La2NiGa10 (No. 139) by PBEsol → density of states within about 0.4 eV of the Fermi level 0.284 states/eV per atom
L12 TiIr3 (Pm-3m) by HSEsol → density of states within about 0.4 eV of the Fermi level 0.528 states/eV per atom
Sn2Ge4Te3S3 (No. 6) by r2SCAN (remark: doubtful: it includes the strain energy of another functional's geometry) → energy of formation -0.16 eV/atom
TiV7 (No. 166), Mo substituting for Ti (Mo_Ti), site fraction 1/4 by r2SCAN → density of states within about 0.4 eV of the Fermi level 1.521 states/eV per atom
BaSrB2F10 (No. 44) by r2SCAN (remark: doubtful: the cell and its end members may not have kept one structure) → energy of mixing from BaBF5 and SrBF5 in the Amm2 structure 1.906 meV/atom
LaCrS3 (Pnma) by r2SCAN+rVV10 → volume 19.7 Å³/atom
In5P3Sb2 (C2), (100) surface, 19.4 Å film by r2SCAN → mean distance to the nearest neighbour 2.620 Å, distance between the film's outermost nuclei 19.05 Å, shortest distance between two atoms 2.540 Å
Mn2SnS4 (Cmmm), Br substituting for S (5-fold site), 1 in 16 by r2SCAN → substitution energy 0.38 eV
H6AlO4I (No. 15), Te substituting for I (Te_I), site fraction 1/4 by PBEsol → net spin moment of the cell 1 μB, largest spin moment on one atom 0.403 μB
VMo4(010) (No. 12), 8.7 Å thick layer by r2SCAN+SOC (remark: doubtful: it includes the strain energy of another functional's geometry) → surface energy 3.05 J/m2
TiSiGe (Fdd2) by PET-MAD-S 1.6 (machine-learned potential) → volume 14.8 Å³/atom
Cd3Hg2S3Se2 (C2), (100) surface, 18.8 Å film by HSEsol → calculated band gap 1.36 eV
Ag2HPS4 (No. 1), As substituting for P (As_P), site fraction 1/4 by HSE06 → calculated widest gap near the Fermi level 2.395 eV, calculated gap between filled and empty levels 2.395 eV
Hf3Zr2S2Se8 (No. 8), ultrathin sheet, thickness of 2 layers by r2SCAN+rVV10 → ionization energy 6.01 eV
Y2O2BrI (No. 99), neutral I on the Br site (I_Br), 48-atom host supercell, chemical potentials taken from the elemental phases by MS-B86bl (remark: doubtful: it includes the strain energy of another functional's geometry) → defect formation energy 0.74 eV
SrHOBr(010) (No. 12), 4.2 Å thick layer by HSE06 → surface energy 0.31 J/m2
MnFeCoPd (P4mm), (110) surface, 3.8 Å film by PBEsol → density of states within about 0.2 eV of the Fermi level 0.709 states/eV per atom, spin polarisation near the Fermi level -41.08 %, largest spin moment on one atom 3.782 μB
Nb2Se (No. 12) by MS0 → density of states within about 0.4 eV of the Fermi level 0.575 states/eV per atom
Na4In4AsP3 (No. 1) by r2SCAN → hole mass (harmonic mean over directions) 0.542 m_e, shear modulus (Hill average) 16.53 GPa, Young's modulus (Hill average) 42.74 GPa, energy of mixing from NaInP and NaInAs in the C2/m structure 1.059 meV/atom, Poisson's ratio (Hill average) 0.293, longitudinal speed of sound in a polycrystal 3.811 km/s
LaBiRu2O6 (No. 44), neutral O vacancy (V_O) (site 3 of 3), 30-atom host supercell, chemical potentials taken from the elemental phases by r2SCAN → defect formation energy 3.40 eV
NaSrRhF6 (No. 149), La substituting for Sr (La_Sr), 25% La doping by LDA → net spin moment of the cell 1 μB, largest spin moment on one atom 0.379 μB
K2NbSnO6 (No. 225), neutral Nb on the Sn site (Nb_Sn), 40-atom host supercell, chemical potentials taken from the elemental phases by PET-MAD-S 1.6 (machine-learned potential) → defect formation energy -6.53 eV
MgSn4ZnO6 (No. 8), ultrathin sheet, thickness of 2 layers by rVV10 (remark: doubtful) → electron affinity 3.48 eV
SnZrBr6 (No. 12), ultrathin sheet, 1 monolayer by GW (G0W0@r2SCAN) → calculated band gap 3.98 eV